DFT results

wurtzite InSb (space group P6$_{3}$mc, No. 186) was studied in r2SCAN+rVV10, where its shear modulus equals 22.2 GPa, its Young's modulus equals 57.3 GPa, its Poisson's ratio σ equals 0.29, its density equals 5.67 g/cm3, its B equals 45.7 GPa and its universal anisotropy factor A$_{U}$ equals 0.26. In the lab, InSb (F-43m) shows a shear modulus of 23 GPa (isotropic average). In the lab, InSb (sphalerite, F-43m) shows a Poisson's ratio of 0.27. In the lab, InSb (zincblende, F-43m) shows a Young's modulus of 61.9 GPa (isotropic polycrystal average), a density of 5.7751 g/cm³ (300 K) and a bulk modulus of 46 GPa.

V3C2 (space group Cmcm) was studied in r2SCAN, where its shear modulus equals 173 GPa, its Young's modulus equals 432 GPa, its Poisson's ratio σ equals 0.25, its density equals 6.06 g/cm3, its B equals 287 GPa and its universal anisotropy factor A$_{U}$ equals 0.04.

YCu$_{3}$Si$_{2}$ (space group C2/m, No. 12) was studied in r2SCAN, where its shear modulus equals 60.8 GPa, its Young's modulus equals 157 GPa, its Poisson's ratio σ equals 0.29, its density equals 6.13 g/cm3, its B equals 124 GPa and its universal anisotropy factor A$_{U}$ equals 0.61.

Within r2SCAN, SrNi$_{2}$Si$_{2}$N (space group I4/mmm, No. 139) is found to have a shear modulus of 61.7 GPa, a Young's modulus of 161 GPa, a Poisson's ratio σ of 0.30, a density of 5.27 g/cm3, a B of 129 GPa and a universal anisotropy factor A$_{U}$ of 0.32.

Within r2SCAN, Mn$_{8}$Si (space group Fmm2, No. 42) is found to have a shear modulus of 57.9 GPa, a Young's modulus of 141 GPa, a Poisson's ratio σ of 0.22, a density of 6.39 g/cm3, a B of 84.1 GPa and a universal anisotropy factor A$_{U}$ of 3.0.

Within r2SCAN, Ca$_{3}$CuSn$_{3}$ (space group C2/m, No. 12) is found to have a shear modulus of 31.9 GPa, a Young's modulus of 78.4 GPa, a Poisson's ratio σ of 0.23, a density of 4.79 g/cm3, a B of 48.0 GPa and a universal anisotropy factor A$_{U}$ of 0.12.

Cu(SCN)$_{2}$ (space group P-1, No. 2) was studied in r2SCAN+rVV10, where its shear modulus equals 11.3 GPa, its Young's modulus equals 29.2 GPa, its Poisson's ratio σ equals 0.29, its density equals 2.55 g/cm3, its B equals 16.4 GPa and its universal anisotropy factor A$_{U}$ equals 6.5. Measurements on it find a density of 2.356 g/cm³.

Within r2SCAN, Sc3GeC (space group Pm-3m) is found to have a shear modulus of 91.0 GPa, a Young's modulus of 215 GPa, a Poisson's ratio σ of 0.18, a density of 4.18 g/cm3, a B of 112 GPa and a universal anisotropy factor A$_{U}$ of 0.13.